PBEsol+SOC run on monoclinic B3 Eu1 O6 (C2/c, no. 15) finished: electronic DOS in a window of about ±0.4 eV centered on the Fermi energy = 0.651 states/eV per atom, maximum local spin moment = 5.984 Bohr magnetons, highest atom-resolved orbital moment m_L in absolute value = 1.280 Bohr magnetons
optB88-vdW run on Cu2NiAsS4 (I-42m), Ag substituting for Cu, 1 in 8 finished: electronic DOS in a window of about ±0.4 eV centered on the Fermi energy = 0.567 states/eV per atom
HISS run on trigonal Al3 As4 In3 N2 (P3m1, no. 156) finished: electronic DOS in a window of about ±0.4 eV centered on the Fermi energy = 0.036 states/eV per atom
rVV10 run on orthorhombic Mo2 Nb1 Re1 S8 (Pmm2, no. 25), phosphorus-for-sulfur substitution (P(S)) (next to 1 Mo and 2 Re), 1 out of 16 finished: electronic DOS in a window of about ±0.4 eV centered on the Fermi energy = 0.325 states/eV per atom
r²SCAN run on hexagonal Ag6 In1 Sb1 (P-6m2, no. 187) finished: electronic DOS in a window of about ±0.4 eV centered on the Fermi energy = 0.279 states/eV per atom
MS-PBEl run on Ta2GaC MAX phase (P63/mmc, no. 194), tin-for-tantalum substitution (Sn(Ta)), 1 out of 16 finished: electronic DOS in a window of about ±0.4 eV centered on the Fermi energy = 0.359 states/eV per atom
r²SCAN run on Nb2Pd (Fmmm), Mo substituting for Nb, 1 in 18 finished: electronic DOS in a window of about ±0.4 eV centered on the Fermi energy = 0.682 states/eV per atom
r²SCAN run on La4BiAsSe2 (P2/m) finished: electronic DOS in a window of about ±0.4 eV centered on the Fermi energy = 0.435 states/eV per atom
GFN1-xTB (tight binding) run on orthorhombic C1 Ge7 (Pmm2, no. 25) finished: electronic DOS in a window of about ±0.4 eV centered on the Fermi energy = 0.081 states/eV per atom
r²SCAN run on monoclinic Au1 Ir1 Ti1 (C2/m, no. 12) finished: electronic DOS in a window of about ±0.4 eV centered on the Fermi energy = 0.555 states/eV per atom
HSE06 run on PtAl4Si (R-3m), neutral Pt vacancy, 24-atom cell finished: electronic DOS in a window of about ±0.4 eV centered on the Fermi energy = 0.265 states/eV per atom
r²SCAN+rVV10 run on TaPt3Se6Te2 (P3m1), neutral Te-on-Pt antisite (site 3 of 3), 36-atom cell finished: electronic DOS in a window of about ±0.4 eV centered on the Fermi energy = 0.357 states/eV per atom